Q: What does r2SCAN give for the (110) surface of Au-Ag compound Au3Ag2 in I4/mmm, No. 139 (8.1 Å thick film) (remark: doubtful)?
A: The near-Fermi-level density of states (DOS, window half-width ≈ 0.2 eV) is 0.253 states/eV per atom.

Task: estimate the PET-OMAD-S+D3(BJ) (machine-learned potential) result for hafnium platinum sulfide (HfPt2S6) in R-3, No. 148 (remark: doubtful: it relaxed to a cell whose proportions differ from the given one's by over 8%).
Answer: lowest zone-centre optic mode frequency (negative when imaginary) -41.86 1/cm

Q: What does vdW-DF give for the (001) surface of lutetium titanium oxide (Lu2TiO5) in Cmcm, No. 63 (5.1 Å thick film)?
A: The calculated minimum direct band gap is 3.031 eV.

Task: estimate the HSE06 result for a substitutional Nb impurity at the Ti site in Ti-Ru-Al compound TiRuAl5 in P4/mmm, No. 123 (1 out of 4).
Answer: near-Fermi-level density of states (DOS, window half-width ≈ 0.4 eV) 0.307 states/eV per atom